Crystal, Case, Functional, Lower transverse-mode frequency of hydrogen in the rigid-lattice approximation [cm-1], "ν⊥(H) (higher of two modes perpendicular to the path, fixed host) [cm-1]"
transition state for H diffusion into Mo(110), "θ_H = 1.8 atoms/nm², between the lowest energy minima in the depth ranges 0–2.15 Å and 2.15–4.3 Å", rev-vdW-DF2, 1281, 2050